First-principles data

| formula | system | functional | remark | result |
|---|---|---|---|---|
| hydroxylated monoclinic ZrO2(-111), with 4.5 bridging OH per nm² | tetrakis(dimethylamido)hafnium adsorbed on a full inhibitor layer of trimethoxy(propyl)silane (bound by Si(nPr)(OMe)3 + H* → SiC5H13O2* + CH4O; 2.3 per nm²), 1.33 nm² cell | transition-state theory on ωB97M-V//r²SCAN+rVV10 | not checked against measurements; with estimated vibrations | log10 k$_{des}$ (k$_{des}$ in s⁻¹) for desorption of the intact molecule at 150 °C 11.6; log10 k$_{des}$ (k$_{des}$ in s⁻¹) for desorption of the intact molecule at 250 °C 13.0 |
| amorphous SiO$_2$ with 4.1 OH per 100 Å² of surface | tetrakis(dimethylamido)molybdenum adsorbed on a full inhibitor layer of acetic acid (bound by AcOH + OH* → C2H3O2* + H2O; 3.4 per nm²), less one molecule per cell,, cell footprint 1.45 nm² | transition-state theory on optB88-vdW//r²SCAN+rVV10 | not checked against measurements; one patch of a glass that a learned potential made; the slab has a lower form; with estimated vibrations | log10 k$_{des}$ (k$_{des}$ in s⁻¹) for desorption of the intact molecule at 150 °C 11.6 |